First-principles data

[ωB97M-V//r2SCAN+rVV10] α-Al2O3(0001) slab with a fluorinated surface holding 10.2 F per nm², reaction Al(hfac)2* + F* + Hhfac(g) → Al(hfac)3* + HF(g) at a top Al atom (originally bonded to 3 F and 3 O), restructured surface, 1.37 nm² supercell (remark: not checked against measurements; a state may be metastable; crowded by its periodic images; the starting site has a lower form; the surface has many rebuilt forms, and lower ones may exist): reaction energy of the ligand's uptake = 0.79 eV